DFT results

shandite-type Tl2Rh3S2
functional: PBEsol + spin-orbit coupling
superconducting transition temperature for μ* = 0.10: 5.6 K
superconducting transition temperature for μ* = 0.16: 3.2 K